Q: What does r²SCAN molecular dynamics give for the recoil ejection of HfF from the surface of fluorinated monoclinic HfO2(001), with 7.6 bridging F per nm², then modified (O replaced by 2 F: 0.9 per nm²) (kick along the outward normal to the group HfF as a whole, which has 3 Hf-O and 3 Hf-F bonds to the surface and whose Hf lies 1.70 Å below the highest atom, 1.06 nm² cell at 0 K) (remark: not checked against measurements; may be off, as the trajectory didn't conserve energy well)?
A: The estimated residual outward kinetic energy of HfF₄ after escape, for a recoil energy of 16.03 eV is 1.91 eV.